{"formula": "triclinic ordered GaSe0.375S0.625", "sg": "#1", "case": "neutral S on the Se site (S_Se) (site 1 of 3), 32-atom cell, from the pure elements", "xc": "PET-OMat-S+D3(BJ) (machine-learned potential)", "E_f [eV]": -0.39}